Simulation summary

Formula & Case & Theory & Remark & Segregation energy from its most stable site in bulk Mo, mean per solute atom (negative if bound) [eV] \\
\hline
C at the asymmetric 61.9° grain boundary (1 -5 5)/(-7 -1 1) (Σ17) in bcc Mo & lowest arrangement found, 2.82 solute atoms per nm² & RPBE & not checked against measurements & -2.07 \\